The Hf_Al–H_i pair in θ-aluminum(III) oxide (C2/m) (defect charge -2, Cs point symmetry) was studied in DFT-r2SCAN, where its average H–Al bond length (2 bonds of the defect H, 100-site supercell, single k-point) equals 1.747 Å and its net μ_spin equals 0 Bohr magnetons.